First-principles data

SrRhPdP2 (space group I-4m2) by r2SCAN+rVV10 → enthalpy of formation -0.9 eV/atom
Ge2H6KRb (space group No. 6) by DFT (PBEsol) → enthalpy of formation -0.2 eV/atom
Ga2SnTe (space group No. 122) by WC (remark: doubtful: it includes the strain energy of another functional's geometry) → enthalpy of formation -0.1 eV/atom
Ti2In3 (space group P4/m) by DFT (PBEsol) → enthalpy of formation -0.2 eV/atom
ε-FeSi-type NiSi by DFT-LDA (remark: doubtful: it includes the strain energy of another functional's geometry) → enthalpy of formation -0.5 eV/atom [experiment: NiSi (Pnma): formation enthalpy -89.6 kJ/mol (298 K)]
Cd8S2Se3Te5Zn2 (space group No. 5) by DFT (PBEsol) → enthalpy of formation -0.5 eV/atom
Al2Ir4MgZn (space group No. 139) by WC (remark: doubtful: it includes the strain energy of another functional's geometry) → enthalpy of formation -0.6 eV/atom
Ge3MoNi2 (space group No. 26) by BEEF-vdW (remark: doubtful: it includes the strain energy of another functional's geometry) → enthalpy of formation -0.2 eV/atom
Ni4PtU (space group No. 160) by r2SCAN-L (remark: doubtful: it includes the strain energy of another functional's geometry) → enthalpy of formation -0.3 eV/atom
Al2Bi8InPbSr4 (space group No. 25) by rSCAN (remark: doubtful: it includes the strain energy of another functional's geometry) → enthalpy of formation -0.4 eV/atom
Sc8Ta (space group No. 139) by r2SCAN+SOC → enthalpy of formation 0.1 eV/atom
Co2Ni3V4 (space group No. 42) by r2SCAN meta-GGA → enthalpy of formation -0.1 eV/atom